DFT results

SiO2/Si(001) stack (structure 3), Si vacancy with added 3 H (charge -1; 3.3 Å into the Si from the interface; nearest its centre are H at 1.1 Å, H at 1.1 Å and H at 1.1 Å) in a stack; PBEsol on HSE06 geometries (remark: atoms' shifts narrowly missed their lab check; one small model of the interface); defect-induced Si 2p core-level binding-energy shift without final-state effects, for an individual atom 2.3 Å from the defect centre: -0.57 eV; initial-state contribution to the defect-induced Si 2p binding-energy shift ΔEB of an individual atom 2.5 Å from the defect center (algebraically lower of 2 distinct shifts at that distance): -1.10 eV; initial-state Si 2p BE shift due to the defect for the atom with the higher of 2 distinct values 2.5 Å from its center: -0.58 eV; defect-induced Si 2p core-level binding-energy shift without final-state effects, for an individual atom 2.6 Å from the defect centre: -0.60 eV; defect-induced Si 2p core-level binding-energy shift without final-state effects, for an individual atom 3.4 Å from the defect centre: -0.23 eV; defect-induced Si 2p core-level binding-energy shift without final-state effects, for an individual atom 3.8 Å from the defect centre: -0.28 eV